crystal  functional  remark  log10 k_fwd (s⁻¹) at 200 °C  log10 k_fwd (s⁻¹) at 300 °C  log10 k_fwd (s⁻¹) at 400 °C  base-10 logarithm of the per-site reverse rate constant in s⁻¹ at 300 °C and unit coverages
*CH2CHC → *CHCHC + *H over Rh(100)  harmonic transition-state theory on rev-vdW-DF2  this method missed its lab check on barriers  6.3  7.4  8.2  7.5